Calculated properties

Crystal  Space group  Case  Method  Remark  Conduction-band effective mass [mₑ]  observed
monoclinic ordered WSe₁.₇₅S₀.₂₅  Cm  shear strain of +0.75% between the [001] and [010] directions  PBE+D3(BJ)  doubtful  0.46  -
hexagonal AlBNAs  P6̄m2  (0001) biaxial strain, ε = +1%  SCAN  -  0.27  -
orthorhombic ordered Hf₀.₇₅Zr₀.₂₅O₂  Pmm2  under biaxial strain of +3% in the (010) plane, other dimensions fixed  DFT-PBEsol  doubtful: the result may have an error that comes from the set-up or the analysis  0.90  -
Tl2Y2S3O  Pm  -  DFT-PBE  doubtful  0.67  -
21R-SiC  R3m  shear strain of +4.5% between the [112̄0] and [11̄00] directions  GFN1-xTB (tight binding)  -  0.57  unstrained SiC (phase not stated): electron mass = 0.6 m_e
trigonal GeBi₄Te₇  P3̄m1  -  DFT (LDA)  -  0.11  electron mass = 0.27 m_e (conductivity mass, strongly degenerate n-type, reflectivity)
BaSrTi2O6  P4mm  -1.5% biaxial strain in the (001) plane  optB88-vdW  -  0.61  -
Mg5ZnO6  P31m  +3% biaxial strain in the (10-10) plane  DFT-r2SCAN  -  0.34  -
orthorhombic ordered MgCdSi₀.₅Ge₀.₅O₄  Imm2  -  DFT-PBEsol  -  0.27  -
Al3P2As  P3m1  -  WC  -  0.32  -
CdF2  -  sheet, +3.2% uniaxial strain along a shortest lattice vector  DFT-PBE  -  0.55  -
Cu2InAlO4  P-3m1  -  DFT-PBE  -  0.53  -
monoclinic Ta₂Pb₃O₈  C2  -  mBJ  -  0.88  -
Cs2Ag2TiSe4  P42/mcm  on the lattice of Cs2Ag2TiS4  DFT-r2SCAN  -  0.83  -
monoclinic ordered In₀.₈₇₅Al₀.₁₂₅P₀.₈₇₅As₀.₁₂₅  Pm  under biaxial strain of +1.5% in the (001) plane, other dimensions fixed  DFT-PBEsol  -  0.04  -
elpasolite InAgCs₂Cl₆  -  -1% uniaxial deformation along [111]  DFT-PBEsol  -  0.26  -
tetragonal TiMgO₃  I4/mcm  -  DFT-PBE  -  0.81  -
wurtzite GaN  P63mc  +2% biaxial strain in the (0001) plane, other dimensions held  AM05  -  0.15  unstrained GaN (P63mc): electron mass = 0.2 m_e
tetragonal SiWO₅  I4mm  -  r2SCAN+D3(BJ)  doubtful  1.12  -
tetragonal NbPb₂YO₆  P4/mmm  at the lattice parameters of ScPb₂NbO₆  DFT-PBEsol  -  0.44  -
BaSrZr2O6  Pmm2  -  DFT-PBE  -  0.50  -
orthorhombic ordered Zr₀.₂₅Ti₀.₇₅O₂  C222  uniaxial [001] strain of +3%, laterally clamped  DFT-PBEsol  -  0.65  -
orthorhombic NbNaO₃  Amm2  -3% uniaxial deformation along [010]  WC  -  0.48  -
rhombohedral ordered Na₀.₅Li₀.₅NbO₃  R3  at p = 2 GPa  GLLB-SC  -  1.71  -
trigonal Al₂Ga₃InN₆  P3m1  -  PBE+D3  -  0.19  -
YScGaN3  P3m1  +2% uniaxial strain along [11-20], other dimensions held  DFT-PBEsol  doubtful  0.35  -
hexagonal ZnSnTe₂  P6̄m2  -  r2SCAN+rVV10+SOC  doubtful  0.45  -
SnBrI  -  sheet  PBE+D3(BJ)  -  0.30  -
PtZrS₂Se₂  -  two-dimensional (2D) nanosheet, uniaxial Δa/a0 = +1.5%, with a the shortest lattice vector  DFT-PBEsol  -  0.42  -
Sr2HfTiO6  P4/mmm  at 2.5 GPa  DFT-PBEsol  doubtful  0.64  -
Zn8Se7Te  R3m  -1.5% uniaxial strain along [0001]  DFT-PBEsol  -  0.09  -
rhombohedral InScO₃  R32  (0001) biaxial strain, ε = +2%  DFT-PBE  -  0.33  -